Calculated properties

Compound  Symmetry  Theory  Result
TiRh2Au  P4/mmm  r²SCAN  mean Bader charge (Ti) 1.59 e; mean Bader charge (Rh) -0.44 e; mean Bader charge (Au) -0.71 e
Ti3Cu4Si2  P-62m  r²SCAN  unscreened plasma energy of free electrons 1.99 eV; least unscreened plasma energy over polarisations 1.91 eV; lowest plasmon 16.69 eV; plasmonic quality −ε1/ε2 at 633 nm 0.02; sunlight absorbed by an opaque piece 44 %; daylight through a 10 nm film 21 %